DFT results

| formula | symmetry | system | functional | remark | result |
|---|---|---|---|---|---|
| indium gallium zinc oxide InGaZnO4 | P2/m | interstitial Ga, cation-ordered structure, total magnetic moment 1 μB for q = +2 and 0 μB for q = +1, metastable configuration at q = +2 | DFT (r2SCAN) | one charge is never the lowest (negative U); the same atoms are lower as another defect; such barriers missed their lab check, and real ones can be far lower | classical h⁺ capture barrier (CCD curve crossing, q_initial = +1) 0.22 eV |
| m-HfO2 | - | defect pair of Hf-site Sn and a vacant O site, on O bonded to 3 Hf at 2.08 Å on average, magnetization 0 μB per cell at charge +2 and 1 μB per cell at charge +1, not the lowest-energy form at charge +2 | hybrid DFT (HSE06) | one charge is never the lowest (negative U); the host also self-traps holes; such barriers missed their lab check, and real ones can be far lower | classical h⁺ capture barrier (CCD curve crossing, q_initial = +1) 0.62 eV; Marcus barrier height for hole trapping at the defect with charge +1 0.51 eV |
| α-Al2O3 | - | vacant Al site, total magnetic moment 3 μB for q = +2 and 2 μB for q = +1 | DD-r²SCAN | the same atoms are lower as another defect; from an extrapolated curve; such barriers missed their lab check, and real ones can be far lower | classical h⁺ capture barrier (CCD curve crossing, q_initial = +1) 0.01 eV |
| diamond cubic Si | Fd-3m | Pt on Si's site, net spin 1 μB at charge +1 and 0 μB at charge 0 | HISS | the spin is unsure; the carrier changes its orbital on the way; such barriers missed their lab check, and real ones can be far lower | classical h⁺ capture barrier (CCD curve crossing, q_initial = 0) 0.15 eV; Marcus barrier height for hole trapping at the defect with charge 0 0.10 eV |